Calculated properties

[harmonic transition-state theory on rev-vdW-DF2] reaction Ir(cod)(Cp)* → Ir(cyclo[CCHCHCHCH])(cod)* + H* on Ir(211) precovered with 5.5 H per nm², 1.82 nm² cell, cod: 1,5-cyclooctadiene (remark: this method missed its lab check on clean surfaces' barriers; an adsorbate's ring lies on the surface, and has nearly left its metal; the barrier may be far too high, as the path may not begin at the reactant's lowest pose; may be too fast, as any rise to the separated fragments isn't counted): log10 of the rate constant of the forward reaction in s⁻¹ at 200 °C = 9.6, log10 of the rate constant of the forward reaction in s⁻¹ at 300 °C = 10.1, log10 of the rate constant of the forward reaction in s⁻¹ at 400 °C = 10.5
[harmonic transition-state theory on optB88-vdW//rev-vdW-DF2] the reaction Ru(PhEt)(chd)* + O* → Ru(PhEt)* + cyclo[CH(O)CH2CH2CHCHCH]* on Ru(0001) precovered with 5.0 O per nm², 1.59 nm² cell, PhEt: ethylbenzene, chd: 1,3-cyclohexadiene (remark: the same calculation in rev-vdW-DF2 missed its lab check on clean surfaces' barriers; the barrier may be too high, as the path starts above the reactants' lowest state; the path may rise further; only an estimate, as no saddle converged; may be too fast, as any rise to the separated fragments isn't counted): log10 of the forward rate constant in s⁻¹ at 200 °C, per site at unit coverages = -11.8, log10 of the forward rate constant in s⁻¹ at 300 °C, per site at unit coverages = -7.1, log10 of the forward rate constant in s⁻¹ at 400 °C, per site at unit coverages = -3.7
[harmonic transition-state theory on optB88-vdW//rev-vdW-DF2] H abstraction step Rh(N,N′-dimethylacetamidinate)(CO)₂* → Rh(CH₃NC(CH₃)NCH₂)(CO)₂* + H* on rhodium(111) at an Al precoverage of 11.4 nm⁻², 1.57 nm² cell, Me-amd: N,N'-dimethylacetamidinate (remark: the same calculation in rev-vdW-DF2 missed its lab check on clean surfaces' barriers; the surface itself rearranges; the layer rearranges into a higher form than its reference, and a lower one may exist; an adsorbed state may be short-lived; it may split as it lands; the layer has a lower arrangement that the search missed; the search may have missed a lower arrangement of the layer; may be too fast, as any rise to the separated fragments isn't counted): log10 of the rate constant of the forward reaction in s⁻¹ at 200 °C = 5.0, log10 of the rate constant of the forward reaction in s⁻¹ at 300 °C = 6.4, log10 of the rate constant of the forward reaction in s⁻¹ at 400 °C = 7.4